MgBeSi in F-43m / r²SCAN / modulus of rigidity (G) 61 GPa / Young's modulus (Y) 146 GPa
SrCa4SnSi2O8I4 in P1 / r²SCAN / modulus of rigidity (G) 17 GPa / Young's modulus (Y) 45 GPa
RbBC4N4 in I41/a / r²SCAN / modulus of rigidity (G) 6 GPa / Young's modulus (Y) 16 GPa
GaAl4 in R-3m / r²SCAN / modulus of rigidity (G) 26 GPa / Young's modulus (Y) 71 GPa
Ba2AgP in Fm-3m / r2SCAN+rVV10 / modulus of rigidity (G) 24 GPa / Young's modulus (Y) 59 GPa
SiB4O8 in I-42m / r²SCAN / modulus of rigidity (G) 22 GPa / Young's modulus (Y) 57 GPa
ZnReN3 in R3c / r²SCAN / modulus of rigidity (G) 31 GPa / Young's modulus (Y) 89 GPa
GaAl2Si2As3 in P63mc / r2SCAN+rVV10 / modulus of rigidity (G) 50 GPa / Young's modulus (Y) 124 GPa
NbS4 in P4/mcc / r²SCAN / modulus of rigidity (G) 57 GPa / Young's modulus (Y) 136 GPa
Ta3Be2GaC in P3m1 / r²SCAN / modulus of rigidity (G) 96 GPa / Young's modulus (Y) 245 GPa
LaAuSn in F-43m / r²SCAN / modulus of rigidity (G) 30 GPa / Young's modulus (Y) 80 GPa
PbSnGeTe3 in Cm / r2SCAN+rVV10 / modulus of rigidity (G) 22 GPa / Young's modulus (Y) 54 GPa